(2×1) Si(100) with F on every dimer atom, one each, etch step (*Si)SiF3 + H(g) → *Si• + SiHF3(g) (H• breaking the last Si-Si back bond; once the site has reacted with 2 F2), A = 1.18 nm² per surface cell / r²SCAN+rVV10 / zero-point energy correction to the pre-reaction adsorption energy: 0.03 eV / change in zero-point energy from the separated reactants to the separated products: 0.20 eV
magnesia, substitutional nitrogen on the oxygen site, charge state -1, free-carrier scattering neglected, defect concentration 1 × 10²⁰ cm⁻³ / r²SCAN + T-matrix and Boltzmann transport (remark: this method missed its lab check on dopants that give free carriers; the defect's scattering is probably a little low) / k_L (T = 200 K): 82.5 W/(m·K) / k_L (T = 400 K): 37.0 W/(m·K) / k_L (T = 600 K): 23.2 W/(m·K)
near-surface N out-diffusion in Al(111), N coverage 2.0 nm⁻², lowest-energy subsurface site (depth ≤ 2.15 Å) → lowest-energy adsorption site / RPBE on rescaled rev-vdW-DF2 geometries (remark: a lower route may have been missed) / overall electronic energy barrier (w/o ZPVE): 1.01 eV
Br⁻ formation from gaseous CH₂BrI by electron-induced ion-pair dissociation, leaving CH₂I⁺ / PBE0-D3(BJ)//ωB97X-D3(BJ) (remark: not checked against measurements) / thermochemical onset at 0 K: 7.92 eV